{"compound": "ScHfP2", "space_group": "R-3m", "method": "MACE-MPA-0 (machine-learned potential)", "remark": "without LO-TO splitting", "top zone-centre optical mode [cm⁻¹]": 350}
{"compound": "Sc2Hf2Pd9Pt3 intermetallic", "space_group": "Fmm2, no. 42", "method": "PET-OMat-S (machine-learned potential)", "remark": "without LO-TO splitting", "top zone-centre optical mode [cm⁻¹]": 219}